First-principles data

## aqueous Si-N bond scission in Si(OH)3-NHSi(NH2)3 (a cluster representing silicon nitride) by HF in the presence of H3O⁺, associative route in 1 M pre-associated etchant with 3 extra explicit solvent waters
ωB97M-V/SMD//B3LYP-D4 results
remark: this method missed its lab check; the change with temperature is unreliable; ωB97M-V's Si-N barriers are far below those from measured etch rates
Δ‡G at 80 °C (greatest increase from the reactants or any preceding local minimum): 36.0 kJ mol⁻¹
log10 k (Eyring, per bond, k in s⁻¹, 80 °C, 1 M preassociated etchant): 7.5

## amorphous In-Ga oxide (In:Ga = 1:2), O atom (bonded to 2 In and 1 Ga; 3.06 Å from the defect) at an O vacancy holding one H (charge +1; as H on metal; the missing O was bonded to 3 In and 1 Ga; nearest metals Ga at 1.9 Å, In at 2.1 Å, In at 2.3 Å, In at 2.7 Å and In at 3.6 Å)
DFT-r2SCAN results
remark: not checked against measurements; a learned potential made the glass; without the cell's charged background, about 0.2 eV higher per unit of positive charge; with the core hole its sign may differ
O 1s BE shift (initial state only) vs. mean O BE of the defect-free film: 0.00 eV
O 1s BE shift (initial state only, same atom, defective minus pristine): 0.12 eV

## bare W(110) substrate, ordered monolayer of the carboxylic acid C12H25NO2 (R-COOH → RCOO* + ½ H2, R = 11-aminoundecyl), areal density 3.54 nm⁻², 1-molecule supercell
rev-vdW-DF2 results
remark: this kind of calculation missed its lab check; such changes were mostly too negative; a carboxylate has bent over, and binds through its carbon too
work function shift ΔΦ on coating: -2.01 eV

## the reaction CuI* → Cu* + I* on Al-terminated θ-CuAl2(001) precovered with 3.4 CH3CH(CH2)CH3 per nm², 1.46 nm² cell
RPBE//rev-vdW-DF2 results
remark: the surface itself rearranges; DFT didn't follow the whole path
forward activation barrier from the adsorbed reactant: 0.30 eV
activation energy of the reverse reaction from the separately adsorbed products: 0.69 eV
apparent activation barrier, referenced to the gas-phase reactant: -1.81 eV
change in transition-state energy from the clean surface, with both energies relative to the gas: 0.32 eV

## a Si dangling bond (backed by two O and one Si) near the interface of SiO2 on Si(111), 1.4 Å into the amorphous SiO2 from interface 1, total charge 0, reaction: Si-H → H in one of that atom's back bonds
HSE06 + transition-state theory with a kT/h prefactor results
remark: one path at one site in one model; the bonds that change differ from those named; this method missed its lab check
log10 of the ZPE-corrected forward rate constant in s⁻¹ at 125 °C: -21.0
log10 of the ZPE-corrected forward rate constant in s⁻¹ at 400 °C: -6.9
log10(k_rev/s⁻¹) with zero-point energy correction at 125 °C: 3.7
log10(k_rev/s⁻¹) with zero-point energy correction at 400 °C: 7.7

## rutile GeO2, Os(Ge) center, charge 0, spin 1, about D2h symmetry, nucleus: O with 2 Ge at 1.88 Å and 1 Os at 1.95 Å, 1.95 Å from the atom with the most spin, mean of 2 alike
DD-PBE0 on HSE06 geometries results
¹⁷O A_iso: 1.13 MHz
anisotropic ¹⁷O hyperfine coupling constant b (A∥ = a + 2b): -4.87 MHz
¹⁷O CQ: 7.26 MHz
local spin population from Voronoi analysis: 0.094 electrons

## bixbyite In2O3 in Ia-3, N on O's site, net spin 1 μB at charge 0 and 0 μB at charge -1
DFT-r2SCAN results
remark: such energies were too low in their lab check
vertical photoionisation energy for electron release from charge state -1: 1.13 eV

## clean p(2×2)-reconstructed Si(100) surface with asymmetric dimers, band of the antisymmetric N-C stretch of CH3 bonded to N (mixed with the rock of CH3 bonded to N; the 2nd highest in wavenumber of 3 such; one mode per cell) at the reacting site after the step HfCp(NMe2)3 → Hf(C5H5)(NMe2)2* + NMe2*, cell covering 1.2 square nanometres
DFT-PBEsol results
remark: not checked against measurements; the product may have lower forms
integrated IR absorption intensity per cell, polarised along the surface normal: 10 km/mol

## [Ce(C2H3O2)2(H2O)6]⁺(aq) ⇌ [Ce(C2H3O2)2(OH)(H2O)3](aq) + 2 H2O + H⁺(aq), ligand, in any protonation state: acetate
ωB97M-V/C-PCM//B3LYP-D4 with no outer waters and a literature proton hydration energy results
remark: the same calculation in ωB97M-V/SMD missed its lab check
acid ionization constant (pK_a) at 25 °C: 8.4

## bare 4H-SiC(11-20), Si atom (in ClH2Si; bonded to 2 H and Cl, and to C of the surface) of reacted SiH2Cl2 (split into ClH2Si (on C and Si) and Cl (on Si)), surface coverage 0.93 nm⁻²
PBEsol ΔSCF on r2SCAN+rVV10 geometries results
remark: not checked against measurements; other products may be lower
Si 2p3/2 binding energy shift with respect to Si bound to 2 H and 2 Cl atoms in gaseous SiH2Cl2: -1.66 eV

## non-crystalline In-Zn oxide of metal composition In:Zn = 1:2, Zn atom (bonded to 4 O; 3.23 Å from the defect) at an O vacancy with one H 2.9 Å away (charge -1; as H on metal; the missing O was bonded to 4 Zn; the metals nearest to the vacant site are Zn at 1.5 Å, Zn at 1.6 Å, Zn at 1.8 Å, Zn at 2.3 Å and Zn at 3.2 Å)
LAK on r2SCAN geometries results
remark: such values missed their lab check; a learned potential made the glass; it may ionize in a larger cell; metals trap two of the electrons, and in HSE06 such forms are almost never as stable as charge +1
C_Q(⁶⁷Zn): 36.0 MHz

## surface-fluorinated monoclinic ZrO2(-111) (F coverage: 18.0 atoms/nm²), reaction Zr(CF3COO)3* + F* → Zr vacancy + ZrF(CF3COO)3(g) at a top Zr atom (originally bonded to 6 F; already out on the surface, 6.4 Å from its lattice site), reconstructed surface, 1.33 nm² cell
r2SCAN+rVV10 results
remark: not checked against measurements; includes a rearrangement of the surface; the surface has many rebuilt forms, and lower ones may exist; the surface is metastable, as it has a lower form
desorption energy of the etching product: 4.04 eV

## a-HfO2 (6.7 F/nm²), surface F atom (bonded to Hf; accepting an H bond from N; 1.7 Å below the adsorbate-free surface's top heavy atom) beside intact adsorbed N2H4, surface coverage 0.84 nm⁻²
r2SCAN+rVV10 results
remark: one small patch, and a learned potential made the glass; the surface is metastable, as it has a lower form; a bond of the surface opens
F–Hf bond length: 2.00 Å
H···acceptor distance of the hydrogen bond accepted from N: 1.98 Å

## non-crystalline Ga2O3, Ga atom (bonded to 4 O at 1.79 to 1.88 Å), defect-free, melt-quenched sample 8
HSE06 on r2SCAN geometries results
remark: such values missed their lab check; a learned potential made the glass; the sign means little, as η is near 1
⁷¹Ga quadrupolar coupling constant C_Q: -13.0 MHz

## Zn_S point defect in suspended monolayer 2H-WS2
rev-vdW-DF2 results
remark: a lower bound, as the guest's own compounds aren't counted; not checked against measurements
W-rich formation energy for charge state q = 0, with zinc supplied from its hcp metal: 2.74 eV
S-rich formation energy for charge state q = 0, with zinc supplied from its hcp metal: 3.98 eV

## decomposition of adsorbed MoO2Br2 to adsorbed MoOBr2 and adsorbed O on silicon-terminated tetragonal MoSi2(112) with 12.1 preadsorbed oxygen atoms per square nanometer, 1.24 nm² of surface per periodic cell
harmonic transition-state theory on r2SCAN+rVV10//rev-vdW-DF2 results
remark: the same calculation in rev-vdW-DF2 missed its lab check on clean surfaces' barriers; the surface itself rearranges; the layer rearranges into a higher form than its reference, and a lower one may exist; it may split as it lands; the layer has a lower arrangement that the search missed; may include a further rebuilding of the surface; only an estimate, as no saddle converged; may be too fast, as any rise to the separated fragments isn't counted
200 °C forward rate constant, log10(k/s⁻¹): 0.0
300 °C forward rate constant, log10(k/s⁻¹): 2.1
400 °C forward rate constant, log10(k/s⁻¹): 3.5

## clean (101) facet of anatase-phase TiO2, ordered monolayer of the carboxylic acid C7H5F9O2 (R-COOH → RCOO* + H*, R = 1H,1H,2H,2H-perfluorohexyl, H* on a surface anion), areal density 2.07 nm⁻², 2-molecule supercell
rev-vdW-DF2 results
remark: this kind of calculation missed its lab check; such changes were mostly too negative
work function change upon coating (vacuum level shift, no band bending): -0.45 eV

## BaTiO3-based perovskite alloy with 4 Nd on the Ba sublattice and 4 Al on the Ti sublattice per 8 formula units, a single unstressed quasirandom cell of Cc symmetry, pseudocubic lattice parameters a ≤ b ≤ c
PBEsol on r2SCAN+rVV10 geometries results
remark: not checked against measurements
site-averaged aa component of the Ti Born effective charge tensor: 6.25 e
average Z*bb(Ti): 6.25 e
mean cc component of the Born effective charge tensor of Ti: 6.07 e
site-averaged aa component of the Al Born effective charge tensor: 3.45 e
average Z*bb(Al): 3.45 e
mean cc component of the Born effective charge tensor of Al: 3.43 e

## antipolar orthorhombic (Pbca) Hf0.5Zr0.5O2, clamped to the polar phase's (011) plane at -3% biaxial strain, in its own lowest orientation, one quasi-random Hf16Zr16O64 cell
DFT (LDA) results
remark: not checked against measurements
energy relative to the polar o-phase (Pca2_1) film: -16.8 meV per formula unit

## reaction SbCl2(NiPr2)(g) + e⁻ → SbCl2⁻(g) + NiPr2(g)
B2GP-PLYP-D3(BJ)//ωB97X-D3(BJ) results
remark: not checked against measurements; a ground state's spin is unsure
thermodynamic threshold (T = 0 K): 0.65 eV

## niobium nitride NbN in Fm-3m, cubic, stretched equally in all directions within (100), thickness unconstrained
DFT-r2SCAN results
remark: in r2SCAN the structure is unstable, or nearly so, even before it's strained
stored elastic energy when biaxially strained by 12%: 448.5 meV/atom
stored elastic energy when biaxially strained by 14%: 561.9 meV/atom
stored elastic energy when biaxially strained by 16%: 676.4 meV/atom
stored elastic energy when biaxially strained by 18%: 789.4 meV/atom

## SiH3SiHSiH3 adsorbed on Si-terminated TaSi2(10-12) precovered with 7.9 CH3 per nm², 1.53 nm² cell
RPBE//rev-vdW-DF2 results
remark: the same calculation in rev-vdW-DF2 missed its lab check on clean surfaces; the surface itself rearranges; the layer rearranges into a higher form than its reference, and a lower one may exist; an adsorbed state may be short-lived; an adsorbate has partly split; the layer has a lower arrangement that the search missed
change in adsorption energy relative to the clean surface (positive = weaker binding): 2.05 eV

## gas-phase ion-pair formation e⁻ + Co(CO)(NO)(PMe3) → Co(NO)(PMe3)⁻ + CO⁺ + e⁻
B2GP-PLYP-D3(BJ)//ωB97X-D3(BJ) results
remark: not checked against measurements; an electronic state is unsure; a structure keeps a stray imaginary mode
thermodynamic threshold (T = 0 K): 15.80 eV

## LaF3(0001) facet, reaction La(CF3COO)2* + F* → La vacancy + LaF(CF3COO)2(g) at a top La atom (originally bonded to 9 F), simulation cell with a 1.33 nm² cross-section parallel to the surface
r2SCAN+rVV10 results
remark: not checked against measurements
desorption energy of the etching product: 6.57 eV

## the aqueous cleavage of the Si-O bond of Si-OH at a corner of the cube Si8O12, whose other corners bear H (a cluster model of SiO2) by OH⁻, 3 further explicit waters, etchant at 1 mol/L, associative path
B3LYP-D4/C-PCM results
remark: this method missed its lab check
Gibbs energy change at 25 °C on going from the structure at the foot of the ωB97M-V barrier to the one at its top: 76.2 kJ mol⁻¹

## strontium fluoride SrF2 in Fm-3m, cubic, fluorite structure, uniaxial tension along [110], all other stress components relaxed
DFT-r2SCAN results
remark: past the first instability in r2SCAN
volume change at 30% tensile strain: 19.5 %
volume change at 32.5% tensile strain: 21.7 %

## formation of 2 O* from O2* on the Si-terminated (112) facet of tetragonal WSi2 initially covered by 12.9 O adatoms per nm², 1.24 nm² of surface per periodic cell
harmonic transition-state theory on rev-vdW-DF2 results
remark: this method missed its lab check on clean surfaces' barriers; the surface itself rearranges; the layer rearranges into a higher form than its reference, and a lower one may exist; may include a further rebuilding of the surface; any barrier to entering the layer is left out
log10 γ (reaction probability per gas-phase collision with the surface, no blocking by the layer, 300 °C): 0.0

## Sn on Ga's site with added H near the interface of amorphous SiO2 on β-Ga2O3(-201), 2.6 Å into β-Ga2O3 from interface 1
TASK results
remark: one site in one model; a metastable level in HSE06; includes a wider rearrangement of the stack; its depth differs with its charge; the same calculation in HSE06 missed its lab check
defect transition energy (+1/0) measured upward from the top of the β-Ga2O3 valence band: 3.07 eV

## Ru(dmbd)(CO)3(ads) → Ru(CO)3(ads) + dmbd(ads) on Ru(10-15) bearing 5.9 CO per square nanometre, 1.69 nm² cell, dmbd: 2,3-dimethylbutadiene
harmonic transition-state theory on r2SCAN+rVV10//rev-vdW-DF2 results
remark: the same calculation in rev-vdW-DF2 missed its lab check on clean surfaces' barriers; any barrier to entering the layer is left out; no saddle was found on the path; may be too fast, as any rise to the separated fragments isn't counted
log10 γ (reaction probability per gas-phase collision with the surface, no blocking by the layer, 300 °C): 0.0

## SrTiO3 in the cubic Pm-3m structure with 6.25% of the Sr atoms replaced by Ce (1.0×10²¹ cm⁻³), non-SOC calculation, ordered array of neutral impurities, host at its undoped r2SCAN lattice constants
TASK on r2SCAN geometries results
remark: not checked against measurements; forms that distort the whole host were lower
Fermi level relative to the conduction band minimum: 0.143 eV

## Ge-I, C(Ge)-Va(Ge) pair, at the measured lattice, charge -2, spin 1, about Cs symmetry, nucleus: Ge with 1 C at 1.99 Å and 3 Ge at 2.48 to 2.51 Å, 1.99 Å from the atom with the most spin, mean of 3 alike
r2SCAN on HSE06 geometries results
remark: the isotropic part lacks core polarization
isotropic component of the germanium-73 hyperfine tensor: 4.48 MHz
anisotropic ⁷³Ge hyperfine coupling constant b (A∥ = a + 2b): -0.29 MHz

## the reactant complex of the gas-phase silylation MoH2Cp2 + Si2Cl6 → MoH(SiCl3)Cp2 + SiHCl3, singlet
ωB97X-D3(BJ) results
molar entropy at 298 K and 1 bar referenced to the isolated reactants: -171.1 J/(mol K)
Hirshfeld charge of the first reactant fragment: -0.05 e